Computed values

In₃Se₄S (P1); r²SCAN+rVV10; maximum local magnetic moment: 0.28 μB; volume magnetization μ0M: 0.00 T; energy of the lowest non-ferromagnetic order relative to the ferromagnetic state: -15.5 meV per magnetic atom
MgSr₂Se₂F₂ (I4/mmm); r²SCAN; mass density: 4.52 g/cm³; decomposition energy (negative if stable): 142 meV per atom; cohesive energy: 4.59 eV/atom
Tb2GaAlO6 (P21/c); HSE (remark: 4f levels left out); theoretical electronic band gap: 6.86 eV
Al₄V (P2₁/m); r²SCAN; magnetic moment per atom: 0.00 μB per atom
MgBi₄S₇ (P3̄m1); r²SCAN+rVV10; shear modulus: 22 GPa; Young's modulus of elasticity: 56 GPa
Ga₂InN₃ (Cmc2₁); HSE; average volume per atom: 12.6 Å³ per atom
BaRh4Al4 (P4/nmm); r²SCAN+rVV10; mass density: 7.04 g/cm³; decomposition energy (negative if stable): 70 meV per atom; cohesive energy: 5.46 eV/atom; N(EF): 0.21 per eV per atom
Mo2N (P63/mmc), (0001) surface; r²SCAN; electron work function: 5.54 eV; vs experiment: Mo2N (phase not stated): work function = 5.33 eV